We ran DFT (r2SCAN) on the (011) surface of La2In3Sn3 [Pmmm] and found that its E_vac − E_F is 3.73 eV.
When the (001) surface plane of Sn₂GaTa₅ [No. 140] is calculated with DFT (r2SCAN), the E_vac − E_F is 3.94 eV.
When the (201) surface plane of NbZrSi [No. 62] is calculated with DFT (r2SCAN), the E_vac − E_F is 3.85 eV.
We ran DFT (r2SCAN) on the (110) surface plane of SnNb [No. 198] and found that its E_vac − E_F is 4.24 eV.
When the (105) surface of UCo2Ge2 [I4/mmm] is calculated with DFT (r2SCAN), the E_vac − E_F is 3.88 eV.
When the (101) surface plane of Hg₂PmTe [No. 63] is calculated with r2SCAN+rVV10, the E_vac − E_F is 3.57 eV.
We ran DFT (r2SCAN) on the (130) surface plane of GaHf₃N [No. 63] and found that its E_vac − E_F is 3.98 eV.
When the (010) surface plane of vanadium(IV) oxide [No. 5] is calculated with DFT (r2SCAN), the E_vac − E_F is 4.97 eV. In the lab, VO2 (P21/c) shows a work function of 4.81 eV.
We ran DFT (r2SCAN) on the (221) surface of Hf2ZrGe2 [P4/mbm] and found that its E_vac − E_F is 4.00 eV.
When the (112̄4) surface plane of Ni₂SrGe [No. 194] (NSP calculation) is calculated with DFT (r2SCAN), the E_vac − E_F is 3.28 eV.
When the (101) surface plane of MnP-type zirconium monotelluride [No. 62] is calculated with DFT (r2SCAN), the E_vac − E_F is 3.75 eV.
We ran DFT (r2SCAN) on the (111) surface plane of Y₂GeP [No. 12] and found that its E_vac − E_F is 2.67 eV.
We ran r2SCAN+rVV10 on the (001) surface plane of InAsTe₃ [No. 11] and found that its E_vac − E_F is 5.27 eV.
When the (102) surface plane of Ni₃Hf₂P₃ [No. 62] (NSP calculation) is calculated with DFT (r2SCAN), the E_vac − E_F is 3.85 eV.
When the (201̄) surface plane of CaSr₂Ge₂N₂ [No. 11] is calculated with DFT (r2SCAN), the E_vac − E_F is 2.87 eV.
We ran DFT (r2SCAN) on the (01-12) surface of PbMo6S8 [R-3] and found that its E_vac − E_F is 5.29 eV.
When the (201) surface plane of In₃AuPd₄ [No. 123] is calculated with r2SCAN+rVV10, the E_vac − E_F is 4.52 eV.
When the (111) surface of A15 V3Au [Pm-3n] is calculated with DFT (r2SCAN), the E_vac − E_F is 4.05 eV.
When the (010) surface of Hf2B3 [Cmcm] is calculated with DFT (r2SCAN), the E_vac − E_F is 3.97 eV.
When the (112̄0) surface plane of Fe₃Zr₂Ge [No. 194] is calculated with DFT (r2SCAN), the E_vac − E_F is 4.03 eV.
When the (111) surface plane of Ho₃S₄ [No. 65] is calculated with DFT (r2SCAN), the E_vac − E_F is 3.39 eV.
When the (31̄2̄1) surface plane of FeNb₈ [No. 148] is calculated with r2SCAN+rVV10, the E_vac − E_F is 3.82 eV.
We ran DFT (r2SCAN) on the (001) surface plane of ZnPdSc [No. 63] and found that its E_vac − E_F is 3.97 eV.
We ran r2SCAN+rVV10 on the (10-12) surface of Y2CTe [P63/mmc] and found that its E_vac − E_F is 2.82 eV.
When the (210) surface plane of antiperovskite TlEr₃C is calculated with DFT (PBEsol), the E_vac − E_F is 3.13 eV.
We ran r2SCAN+rVV10 on the (011̄5) surface plane of Ca₄S₃ [No. 166] and found that its E_vac − E_F is 2.49 eV.
When the (21̄1̄2) surface plane of Zr₆N [No. 162] is calculated with DFT (r2SCAN), the E_vac − E_F is 3.19 eV.
When the (111) surface plane of AlBeTa₄ [No. 124] is calculated with DFT (r2SCAN), the E_vac − E_F is 4.09 eV.
When the (201) surface plane of Cu₃Pd₄ [No. 12] is calculated with DFT (r2SCAN), the E_vac − E_F is 4.95 eV.
We ran DFT (r2SCAN) on the (100) surface plane of CuIrLa₂ [No. 11] and found that its E_vac − E_F is 2.34 eV.
When the (101̄0) surface plane of silver subfluoride (Ag₂F) [No. 164] is calculated with DFT (r2SCAN), the E_vac − E_F is 5.02 eV.
We ran DFT (r2SCAN) on the (131) surface plane of Sc₃CO₂ [No. 15] and found that its E_vac − E_F is 1.76 eV.